DFT results

Formula; Space group; Method; Remark; top zone-centre optical mode [1/cm]
GaAlSb2; Pmm2; DFT (r2SCAN); without LO-TO splitting; 330
vanadium monoxide; R-3m; rev-vdW-DF2; without LO-TO splitting; 420